Simulation summary

Ru5CoV6 in Immm, no. 71
functional: r²SCAN
NN V–Co separation: 2.54 Å
NN V–Ru separation: 2.56 Å

CaY2Pd4Ga2 in C2/m
functional: r²SCAN
NN Pd–Ga separation: 2.53 Å
NN Y–Pd separation: 2.82 Å
NN Ca–Pd separation: 2.99 Å